vacuum-separated ZrO₂ (100) slab containing 6 cation planes and constructed from the antipolar orthorhombic structure (space group Pbca), H₂O adsorbed on both surfaces at 3 per 27 Å² each, indexed to lattice parameters 10.1, 5.3 and 5.1 Å by r2SCAN+rVV10 (remark: the same calculation in HSE06 missed its lab check; some molecules are loosely bound and turn easily; sensitive to the arrangement of H; the k-mesh can miss a band edge) => ionisation potential from the bulk valence band maximum averaged over the two faces 6.49 eV